Calculated properties

Calculations on Cu₂InBSe₄ in I4̄, #82 with PBEsol yield an elastic modulus C13 of 64.80 GPa, an elastic modulus C33 of 107.3 GPa, an elastic modulus C44 of 40.78 GPa, a Hill-averaged Poisson ratio of 0.323, a polycrystalline longitudinal elastic wave velocity vl of 4.512 km s⁻¹ and a transverse acoustic velocity vT in polycrystalline form of 2.308 km s⁻¹.
With PBEsol, we obtain for Sc2GeSnO6 in R3 an elastic modulus C13 of 111.9 GPa, an elastic modulus C33 of 174.8 GPa, an elastic modulus C44 of 62.39 GPa, a Hill-averaged Poisson ratio of 0.352, a polycrystalline longitudinal elastic wave velocity vl of 6.624 km s⁻¹ and a transverse acoustic velocity vT in polycrystalline form of 3.169 km s⁻¹.
Calculations on RbCaH₂F in P4/mmm, #123 with PBEsol yield an elastic modulus C13 of 16.05 GPa, an elastic modulus C33 of 114.3 GPa, an elastic modulus C44 of 20.22 GPa, a Hill-averaged Poisson ratio of 0.215, a polycrystalline longitudinal elastic wave velocity vl of 4.779 km s⁻¹ and a transverse acoustic velocity vT in polycrystalline form of 2.881 km s⁻¹.
Calculations on TiAgZn in P-6m2 with PBEsol yield an elastic modulus C13 of 69.60 GPa, an elastic modulus C33 of 199.5 GPa, an elastic modulus C44 of 16.44 GPa, a Hill-averaged Poisson ratio of 0.354, a polycrystalline longitudinal elastic wave velocity vl of 4.721 km s⁻¹ and a transverse acoustic velocity vT in polycrystalline form of 2.246 km s⁻¹.